DFT results

crystal, symmetry, case, theory, remark, result
Ir, "Fm-3m, #225", -, GGA-PBEsol, not checked against measurements, Ir Frenkel pair formation energy (defects far apart) 10.93 eV
"initially bare GaN(10-10), after adsorbing 2.0 F per nm²", -, "reaction F(g) → F(surface), 0.99 nm² cell", RPBE//r²SCAN+rVV10, not checked against measurements, mean reaction energy (from zero up to this coverage) -3.52 eV
"1.3×10²¹ cm⁻³ Al-doped SiC (polytype 4H, P63mc, Si-site dopant fraction 2.78%)", -, "periodic neutral impurity centers of 3m symmetry, hexagonal site with a first shell of 4 C, pristine r2SCAN lattice vectors, non-SOC calculation", HSE06 on r²SCAN geometries, "this method missed its lab check; another form is close in energy, and other methods may prefer it", calculated change in the band gap on doping (between the host-like band edges) -0.116 eV
a-InGaZnO4, -, "O atom (neighbours In at 2.16 Å (which has 6 O), In at 2.19 Å (6 O), In at 2.20 Å (4 O), In at 2.24 Å (6 O); 3.47 Å from the defect) at interstitial H (charge -1; as H on metal; nearest metals Zn at 1.8 Å, In at 1.8 Å, In at 2.6 Å, In at 3.2 Å and Ga at 3.3 Å)", LAK ΔSCF on r²SCAN geometries, "not checked against measurements; a learned potential made the glass; usually not the lowest form at this charge; includes a lasting rearrangement of the glass; without the cell's charged background, about 0.2 eV higher per unit of positive charge", core-level O 1s binding-energy shift (relative to its element's mean in the defect-free film) -0.56 eV
RP Sr3Sn2O7, -, "stress-free, space group Cmc21", r²SCAN+rVV10, not checked against measurements, effective coordination number of Sn 6; largest displacement of Sn from its ideal site 0.05 Å; largest displacement of O from its ideal site 0.36 Å
hexagonal ZnO (P63mc) in which H substitutes for 2.08% of the O (dopant concentration 8.8×10²⁰ cm⁻³), -, "periodic dopant array, charge state q = 0, cell fixed to the undoped r2SCAN lattice, local symmetry 3m, no SOC", r²SCAN, "not checked against measurements; another form is close in energy, and other methods may prefer it", "dopant scattering potential for electrons (rms matrix element times cell volume, between states 0.60 Å⁻¹ apart and 1.05 eV from the band edge) 160 eV Å³"
gaseous Ru(dmbd)(CO)3, -, "dmbd: 2,3-dimethylbutadiene", PBE0-D3(BJ), -, shortest Ru-C distance (centre to ligand) 1.912 Å; longest Ru-C distance (centre to ligand) 2.199 Å; intrinsic atomic orbital charge on the central Ru 0.65 e; Bader charge on the central Ru 0.78 e
"SiH2Cl2 + SiCl3 → SiH2Cl + SiCl4 (abstraction, gas phase)", -, -, CCSD(T)//ωB97X-D3(BJ), -, reaction enthalpy at 298 K 3.8 kJ/mol
reaction Rh(acac)2* + O* → Rh(acac)* + CH3C(O)2CHC(CH3)O* on Rh(111), -, acac: acetylacetonate, rev-vdW-DF2, this method puts whole depositions too far uphill, reaction energy (each species adsorbed separately) 1.70 eV
SiBr on the Mo/Si-terminated (110) surface of tetragonal MoSi2, -, -, r²SCAN+rVV10//rev-vdW-DF2, "the same calculation in rev-vdW-DF2 missed its lab check; some starts fell apart, so it may be short-lived", "formation energy (against SiH4(g), HBr(g) and H2(g)) -1.65 eV"
clean Ru(0001), -, "reaction Ru(tmm)(CO)3 → Ru(tmm)(CO)2* + CO* (Ru(tmm)(CO)3 = tricarbonyl(trimethylenemethane)ruthenium) at a full inhibitor layer of trimethoxy(propyl)silane (bound by Si(nPr)(OMe)3 → SiC6H15O3* + ½ H2; 1.9 per nm²), less one molecule per cell,, 1.57 nm² supercell, gas pressure 10 Pa", transition-state theory on r²SCAN+rVV10, not checked against measurements; other bonds change too; with estimated vibrations, log10 of the reverse rate constant in s⁻¹ (250 °C) 11.5; log10 of the reaction probability per collision (250 °C) 0.0
"h-BN monolayer, free-standing, with a 21.8° tilt grain boundary of 5- and 7-membered rings with like-atom N-N bonds, and one W atom", -, adsorption site on approach from below, r²SCAN+rVV10, -, Bader charge of W 0.14 e; Hirshfeld moment of W 5.48 μB; net spin moment 6 μB; shortest W-B distance 2.59 Å
"aqueous cleavage of the Si-Si bond of SiH-Si at a corner of a ten-atom cage cut from silicon and capped with H, as on a (111) face (a cluster model of silicon) by water", -, "3 additional explicit water molecules, pure water, associative mechanism", r²SCAN-D4/SMD//B3LYP-D4, this method missed its lab check, "Gibbs energy barrier at 25 °C (largest rise from the reactants or any minimum reached first) 127.1 kJ/mol; log10 of the Eyring rate per bond in s⁻¹ (25 °C, in pure water) -9.5"
Hf in place of one Co atom in the top plane of the ferromagnetic Co(0001) surface, -, -, rev-vdW-DF2, this method missed its lab check on pure metals, "substitution energy (Hf taken from solid Hf, Co returned to ferromagnetic solid Co) -0.75 eV; segregation energy (from the like site 4.0 Å deep, negative if this site is favored) -0.72 eV"
clean Mo(110), -, "tricarbonyl(trimethylenemethane)ruthenium adsorbed on a full inhibitor layer of pyridine (bound by pyridine → C5H4N* + ½ H2; 4.6 per nm²), 1.54 nm² supercell", optB88-vdW//r²SCAN+rVV10, not checked against measurements, molecular adsorption energy (negative if bound) -0.62 eV
monoclinic (P21/c) Hf0.5Zr0.5O2 with Ge on 6.25% of the cation sites and uncompensated vacancies on 3.12% of the O sites, -, "stress-free, one quasi-random Hf15Zr15Ge2O62 cell", r²SCAN, not checked against measurements, energy relative to the polar Pca21 phase -31.6 meV per formula unit